Crystal & Space group & System & Functional & Remark & Magnetic moment (q = +3) [Bohr magnetons] \\
\hline
HfZrO4 & Pc & C on O's site next to La on Zr's site, an ordered alloy & HSE06 & the host may rearrange around C_O–La_Zr(+3) & 0 \\